DFT results

With PET-OMat-S (machine-learned potential), we obtain for MnFe6Co (space group #123) (P4/mmm atomic arrangement with 100% mixed pairs) a relative energy vs. the P4/mmm ordering with 0% heteroatomic pairs of 6.766 meV per atom.